DFT results

## monoclinic HfO2 (space group P21/c), Sc on Hf's site next to interstitial Li, charge +1, spin 1/2, about C1 symmetry, nucleus: O with 1 Li at 2.14 Å, 1 Sc at 2.19 Å and 2 Hf at 2.21 to 2.27 Å, with the most spin
r2SCAN on HSE06 geometries results
quadrupole coupling eQVzz/h of ¹⁷O: -11.2 MHz
net spin on the atom (in its Voronoi cell): 0.658 electrons

## monoclinic ZrO2 (space group P21/c), (Nb_Zr + Ga_Zr) complex, charge +1, spin 1/2, about C1 symmetry, nucleus: O with 3 Zr at 2.04 to 2.20 Å, 2.73 Å from the atom with the most spin
HSE06 hybrid DFT results
remark: a lower, rearranged state exists; the sign means little, as η is near 1
quadrupole coupling eQVzz/h of ¹⁷O: 1.25 MHz
field-gradient asymmetry η: 0.96